We ran r²SCAN on r²SCAN+rVV10 geometries on the adsorbed product of the step O-SiMe2(NMe2)* + H2O → O-SiMe2(OH)* + HNMe2 (earlier: SiMe2(NMe2)2 binds at O-H and loses NMe2 as HNMe2) on surface-hydroxylated (0001) α-Al2O3 (areal density of bridging OH = 15.3 nm⁻²) (areal coverage of 0.73 per square nanometer) (remark: the product may have lower forms) and found that its shift of the vacuum level by the adsorbate (relative to the adsorbate-free surface) is 0.42 eV.

We ran rev-vdW-DF2//r²SCAN+rVV10 on the reaction GeH4 → GeH3* + H* (opening one of the surface's Si-Si bonds) on Si(100)-2×1:H, with a single H on every dimer atom (in-plane cell area 1.18 nm²) (remark: not checked against measurements) and found that its reaction energy (from the separated reactants to the adsorbed products) is -0.29 eV.

When the reaction O-H* + Si2H6 → O-SiH3* + SiH4 (first ligand exchange) on amorphous SiO2 with 4.1 OH per nm² (1.45 nm² cell) is calculated with HSE06-D3(BJ)//r²SCAN+rVV10 (remark: r2SCAN+rVV10 missed its lab check on barriers; one patch of a glass that a learned potential made), the activation barrier (from the adsorbed state) is 1.92 eV, the transition-state energy (relative to the separated reactants) is 1.25 eV, the reverse barrier (from the adsorbed products) is 2.68 eV and the overall barrier (largest rise from any state to a later one, desorption included) is 1.92 eV.

We ran PBEsol ΔSCF on r²SCAN geometries on a substitutional N impurity at the O site (NO) in B4 ZnO (charge -1, atom: Zn with 1 N at 1.91 Å and 3 O at 2.01 to 2.02 Å, 1.9 Å from the defect) (remark: such values missed their lab check, which had only other elements) and found that its core-level Zn 2p binding-energy shift (relative to the perfect crystal) is -0.89 eV.

We ran DFT-HSE06 on V_O defect in amorphous InGaZnO4 generated with a cooling rate of 3 K/ps (averaged over 6 O sites, each coordinated by 1 In, 1 Ga and 2 Zn) (remark: a learned potential made the glass; not checked against measurements; the RPA puts such levels lower in energy; leaves out sites that trap nothing; some of its traps are shallow in r2SCAN, and may ionise in a larger cell) and found that its transition level below conduction band (+2/0) is 0.00 eV, its transition level below conduction band (+2/0, after any downhill hop at each charge) is -0.13 eV and its transition level below conduction band (+2/0, with both charges kept at one site) is 0.03 eV.

When Pt substituting for one Mo atom at a depth of 5.2 Å in Mo(111) is calculated with r²SCAN+rVV10 on rescaled rev-vdW-DF2 geometries (remark: the same calculation in rev-vdW-DF2 missed its lab check on pure metals), the substitution energy (Pt taken from solid Pt, Mo returned to solid Mo) is 0.54 eV.

We ran RPBE//rev-vdW-DF2 on Ti(N(CH3)2)2 adsorbed on Si-terminated C49-TiSi2(021) (axes a < c < b) (remark: the same calculation in rev-vdW-DF2 missed its lab check) and found that its formation energy (against Ti(s), CH4(g), NH3(g) and H2(g)) is 3.02 eV.

When the aqueous cleavage of the V-O bond of VO(OH)2-OVO(OH)2 (a cluster model of V2O5) by acid hydrolysis with H3O⁺ (3 further explicit waters, etchant at 1 mol/L, hydrolysis) is calculated with r²SCAN-D4/SMD//B3LYP-D4 (remark: this method missed its lab check; probably too high, as the hydronium must stay beside the bond; includes the metal's uptake of water; the metal may hold too few waters; forms with a further bridge, which can be much lower, were left out), the Gibbs energy of the reactant complex relative to the separated reactants (25 °C) is 38.1 kJ/mol, the Gibbs energy of the transition state relative to the separated reactants (V-O breaks, 25 °C) is 73.4 kJ/mol and the Gibbs energy of the product complex relative to the separated reactants (25 °C) is 51.3 kJ/mol.

We ran a collision-limit estimate on ωB97M-V//PBE0-D3(BJ) on the gas-phase reaction TeCl(SH) → TeCl + SH (remark: not checked against measurements; spin-orbit coupling is treated only roughly) and found that its log10 of an upper bound on the high-pressure rate constant in s⁻¹ (200 °C) is -7.3, its log10 of an upper bound on the high-pressure rate constant in s⁻¹ (300 °C) is -3.2 and its log10 of an upper bound on the high-pressure rate constant in s⁻¹ (400 °C) is -0.3.

We ran DFT-r2SCAN on an O atom (bonded to 1 Ga and 3 Zn; 1.57 Å from the defect) at an O vacancy (charge +2; the missing O was bonded to 1 Ga and 3 Zn; nearest metals Zn at 2.1 Å, Ga at 2.3 Å, Zn at 2.5 Å, Zn at 2.6 Å and Zn at 3.1 Å) in amorphous In-Ga-Zn oxide (In:Ga:Zn = 1:3:6) (remark: such values missed their lab check; a learned potential made the glass; includes a lasting rearrangement of the glass) and found that its quadrupole coupling C_Q of ¹⁷O is 2.93 MHz and its field-gradient asymmetry η is 0.17.

When H at an interstitial site adjacent to H at an interstitial site (H_i–H_i) in β-Si3N4 (q = 0) is calculated with DFT-r2SCAN, the Bader charge of N (mean over 3 atoms 2.5 Å from the defect's centre) is -2.31 e, the Bader charge of Si (mean over 3 atoms 2.7 Å from the defect's centre) is 3.08 e, the Bader charge of N (mean over 6 atoms 2.8 Å from the defect's centre) is -2.31 e, the Bader charge of Si (mean over 2 atoms 3.1 Å from the defect's centre) is 3.08 e and the Bader charge of Si (one atom 3.9 Å from the defect's centre) is 3.08 e.

When one Hf atom replacing one Si atom at the (3,1)-type single Shockley SF on (0001) in hexagonal SiC (space group #186) (4H polytype, Zhdanov symbol read towards the Si-terminated face, charge state q = 0) is calculated with HSE06 on r²SCAN geometries (VASP) (remark: not checked against measurements), the segregation energy (on the site nearest the fault plane, negative if bound, from the bulk's cubic site) is 0.209 eV and the segregation energy (on the lowest site near the fault, negative if bound, from the bulk's cubic site) is -0.011 eV.

When anti-Th3P4-type La4Sb3 (r2SCAN-relaxed structure) is calculated with PBEsol + Boltzmann transport with a constant mean free path (remark: the same calculation in r2SCAN missed its lab check; without dispersion, so weakly bound layers or chains may lie too far apart; the mean Hall coefficient's sign depends on the scattering that is assumed), the ordinary weak-field Hall coefficient at 295 K (negative if electron-like) is -1.63 ×10⁻¹⁰ m³/C.

When a substitutional Nb impurity at the Al site (NbAl) in w-AlN is calculated with DFT-HSE06, the highest stable charge is 2 e.

When CCHCCHCHCHCO* dissociation into CHCHCHCCHC* and CO* on Rh(111) is calculated with harmonic transition-state theory on optB88-vdW//rev-vdW-DF2 (remark: the same calculation in rev-vdW-DF2 missed its lab check on barriers), the log10 of the forward rate constant in s⁻¹ (200 °C) is 6.6, the log10 of the forward rate constant in s⁻¹ (300 °C) is 7.8, the log10 of the forward rate constant in s⁻¹ (400 °C) is 8.8 and the log10 of the backward rate constant in s⁻¹ (300 °C, per site at unit coverages) is 2.4.

When Si on Zr's site in Zr2Si (space group I4/mcm) is calculated with LAK + defect scattering theory (remark: not checked against measurements), the residual resistivity in the dilute limit (averaged over directions) is 31.5 μΩ cm per at.%.

We ran DFT-r2SCAN on a Zn atom (bonded to 4 O; 3.45 Å from the defect) at an O vacancy (charge +2; the missing O was bonded to 3 In; nearest metals In at 2.2 Å, In at 2.4 Å, In at 2.6 Å, In at 3.2 Å and Zn at 3.3 Å) in amorphous In-Zn-O with In:Zn = 2:1 (remark: not checked against measurements; a learned potential made the glass; without the cell's charged background, about 0.2 eV higher per unit of positive charge; with the core hole its sign may differ) and found that its initial-state Zn 1s binding-energy shift (relative to its element's mean in the defect-free film) is -0.04 eV and its initial-state Zn 1s binding-energy shift (relative to the same atom without the defect) is 0.10 eV.

We ran LAK + a wind-force scattering model on the jump of one host Al atom into a neighboring Al vacancy in Al3Sc (space group Pm-3m) (2.89 Å jump with fractional vector 0.5, 0.5, 0) (remark: the same calculation in r2SCAN missed its lab check; its sign is often wrong in transition metals) and found that its electron-wind coefficient K, the wind's effective charge times the resistivity (negative if pushed along the electron flow) (current along the jump) is -104 μΩ cm.

We ran RPBE-D3//r²SCAN+rVV10 on H2Se adsorbed on bare Ge(100), with buckled dimers (p(2×2)) (coverage 0.78 per nm², reacted: split into SeH (on Ge) and H (on Ge), 1 Se-H bond opened) (remark: the same calculation in r2SCAN+rVV10 missed its lab check; other products may be lower) and found that its reactive adsorption energy from the gas (negative if exothermic) is -1.38 eV.

We ran r²SCAN + spin-orbit coupling + Boltzmann transport with a constant relaxation time on orthorhombic Ga2NiCa (space group #63) (r2SCAN-optimized geometry with lattice parameters a < c < b) (remark: the same calculation in r2SCAN missed its lab check on Hall coefficients for a constant mean free path) and found that its ordinary weak-field Hall coefficient at 295 K (negative if electron-like) (field along a) is 0.078 ×10⁻¹⁰ m³/C, its ordinary weak-field Hall coefficient at 295 K (negative if electron-like) (field along b) is 2.84 ×10⁻¹⁰ m³/C, its ordinary weak-field Hall coefficient at 295 K (negative if electron-like) (field along c) is -0.101 ×10⁻¹⁰ m³/C and its ordinary weak-field Hall coefficient at 295 K (negative if electron-like) (averaged over directions) is 0.940 ×10⁻¹⁰ m³/C.

We ran r²SCAN+rVV10 on the reaction HfCp(OMe)3 → Hf(C5H5)(OMe)2* + OMe* (HfCp(OMe)3 = (cyclopentadienyl)trimethoxohafnium) on a-HfO2 with a surface OH coverage of 6.7 per nm² (in-plane cell area 1.19 nm²) (remark: one patch of a glass that a learned potential made) and found that its length of the new Hf-O bond in the product (shorter of two) is 2.00 Å and its length of the new Hf-O bond in the product (longer of two) is 2.08 Å.

We ran rev-vdW-DF2 on the bond scission of adsorbed NH2NH that gives NH2N* and H* on nickel (111) (remark: this method missed its lab check) and found that its activation barrier from the adsorbed reactant is 1.15 eV.

We ran HSE06-D3(BJ)//r²SCAN+rVV10 on the reaction HfCp2Me2 → Hf(C5H5)2Me* + Me* (with one of the surface's OH pulled off it and onto the Hf in the product's settled form, so that the unit has no bond to the surface; HfCp2Me2 = bis(cyclopentadienyl)dimethylhafnium) on Cu2O(100) with a bridging OH density of 5.6 nm⁻², as a model of the native oxide on Cu (in-plane cell area 1.43 nm²) (remark: not checked against measurements; a product has no bond to the surface, and might desorb) and found that its reaction energy (from the separated reactants to the adsorbed products, with the surface annealed) is -1.91 eV.

When the gas-phase dissociative electron attachment e⁻ + BCl3(NCMe) → BCl2(NCMe) + Cl⁻ (NCMe: acetonitrile) is calculated with CCSD(T)//ωB97X-D3(BJ) (remark: not checked against measurements), the thermochemical threshold energy at 0 K is 0.21 eV.

When one Sn atom on suspended single-layer 1H-MoS2 with a vacancy cluster of one Mo plus its six nearest-neighbour S atoms (adatom binding site, substrate supercell of 74 atoms) is calculated with r²SCAN+rVV10, the highest filled level relative to the vacuum (on the atom's side) is -5.92 eV and the lowest empty level relative to the vacuum (on the atom's side) is -5.35 eV.

When intact adsorbed SO2 on Ir(111)-(2×2)-O (θ = 1/4, fcc sites) (areal coverage of 0.98 per square nanometer) is calculated with r²SCAN on r²SCAN+rVV10 geometries (remark: a bond of the surface opens), the work function with the adsorbate is 5.88 eV.

When the gas-phase reaction SbH2Me → SbH2 + Me is calculated with ωB97M(2)//PBE0-D3(BJ), the bond dissociation enthalpy at 298 K is 243.6 kJ/mol.

We ran ωB97M-V//ωB97X-D3(BJ) on the gas-phase dissociation Ti(NHMe)(OMe)3⁺ → Ti(OMe)3 + NHMe⁺ (rearranged) (remark: not checked against measurements) and found that its dissociation energy at 0 K is 1.49 eV.

We ran rev-vdW-DF2 on CO adlayer on the Ru(10-15) surface (slab cell with a surface area of 1.35 nm²) (remark: the surface itself rearranges; a forced packing, past saturation) and found that its work function (18.5 per nm²) is 6.25 eV and its mean Bader charge per adsorbate (18.5 per nm²) is -0.28 e.

When GaNb2C MAX phase (space group #194) (r2SCAN-relaxed structure) is calculated with PBEsol + Boltzmann transport with a constant mean free path (remark: not checked against measurements), the transverse orbital magnetoresistance Δρ/ρ (averaged over three axes, with field times mean free path at 100 T nm) is 1.0 %, the transverse orbital magnetoresistance Δρ/ρ (averaged over three axes, with field times mean free path at 1000 T nm) is 25 %, the longitudinal orbital magnetoresistance Δρ/ρ (averaged over three axes, with field times mean free path at 100 T nm) is 0.54 % and the longitudinal orbital magnetoresistance Δρ/ρ (averaged over three axes, with field times mean free path at 1000 T nm) is 12 %.

We ran PBEsol on r²SCAN+rVV10 geometries on SrTiO3 crystallized in a perovskite lattice ((001) film clamped to the lattice of SrMoO3, space group Ima2, pseudocubic axes a ≤ b) (remark: not checked against measurements) and found that its mean Born effective charge of O along a is -2.97 e, its mean Born effective charge of O along b is -2.97 e and its mean Born effective charge of O along c is -3.22 e.

We ran r²SCAN+rVV10 on N at an interstitial site (N_i) in α-SnO (space group #129) and found that its distance from the N atom to its nearest neighbour, Sn (charge -1) is 1.97 Å.